Computed values

hexagonal WSi2 [P6222], (0001) surface, 11.1 Å film
functional: PW91
remark: doubtful: it includes the strain energy of another functional's geometry
E_surf: 1.85 J/m²